Computed values

- Ti4GaSn in P-6m2, +1% biaxial strain parallel to (0001): PET-MAD-S 1.6 (machine-learned potential) elastic strain energy 3.020 meV atom⁻¹, mean in-plane normal stress in the tension-positive convention 2.724 GPa
- YGaPbSi in P4/mmm: rMGGAC electronic DOS in a window of about ±0.2 eV centered on the Fermi energy 0.420 states/eV per atom